Calculated properties

| Formula | Case | Method | Remark | Change in transition-state energy from the clean surface, with both energies relative to the gas [eV] |
|---|---|---|---|---|
| reaction Ru(C2H5)Cp(CO)2* + H* → Ru(C2H5)(CO)2* + CpH* on Ru(0001) precovered with 7.5 H per nm² | slab cell with a surface area of 1.59 nm² | optB88-vdW//rev-vdW-DF2 | the same calculation in rev-vdW-DF2 missed its lab check on clean surfaces' barriers; a lower path, on which other bonds change too, may exist; DFT didn't follow the whole path; the clean surface's cell may differ in width; the clean surface's value is doubtful | 0.71 |
| splitting of surface-bound H₂O into surface-bound OH and H on the molybdenum (110) surface already carrying 2.3 cyclopentadienyl ligands per square nanometer | slab cell with a surface area of 1.75 nm² | r2SCAN+rVV10//rev-vdW-DF2 | the same calculation in rev-vdW-DF2 missed its lab check on clean surfaces' barriers; the clean surface's cell may differ in width | 0.11 |
| H₂(ads) → 2 H(ads) on Rh(211) with 15.0 preadsorbed H atoms per nm² | slab cell with a surface area of 1.07 nm² | r2SCAN+rVV10//rev-vdW-DF2 | the same calculation in rev-vdW-DF2 missed its lab check on clean surfaces' barriers; getting through the layer probably has a higher barrier; the slab's lower magnetic state isn't used; it binds differently on the clean surface; the top lies below the separated reactants or products | 0.46 |
| reaction Ir(MeCp)(chd)* → Ir(cyclo[C(CH2)CHCHCHCH])(chd)* + H* on Ir(111) precovered with 3.7 NH per nm² | 1.61 nm² cell, chd: 1,3-cyclohexadiene | r2SCAN+rVV10//rev-vdW-DF2 | the same calculation in rev-vdW-DF2 missed its lab check on clean surfaces' barriers; the search may have missed a lower arrangement of the layer; it binds differently on the clean surface | 0.80 |